Simulation summary

r2SCAN gives PtPd2Al (space group I4/mcm) an electronic DOS in a window of about ±0.4 eV centered on the Fermi energy of 0.549 states/eV per atom.
TM gives SnZnTe2 (space group P6_3mc) (remark: doubtful: the gap is so narrow that the bands may be inverted) a directionally averaged hole effective mass (harmonic mean) of 0.285 m0.
PBEsol predicts that a (001) slab of Pb3Sn2Se5 (space group Immm) (10.7 Å thick layer) has a surface formation energy of 0.52 J m⁻².
r2SCAN predicts that MnGa2O4 (space group C2/m) (remark: not the ground state; doubtful) has a directionally averaged hole effective mass (harmonic mean) of 1.517 m0.
r2SCAN predicts that an In-on-Mo substitution (In_Mo) in tetragonal BaMoO4 (1 of 4 replaced) has a substitution energy of 10.02 eV.
HSE06 gives CdZnHg2STe3 (space group Amm2) a calculated electronic band gap of 0.72 eV.
PBEsol predicts that LaIrZn (space group Pnma) has a bulk modulus of 108 GPa.
r2SCAN predicts that an As-on-Ge substitution (As_Ge) (site 2 of 2) in ordered V3Sn0.25Ge0.75 (space group Pmmm) (1 of 6 replaced) has an electronic DOS in a window of about ±0.4 eV centered on the Fermi energy of 1.121 states/eV per atom.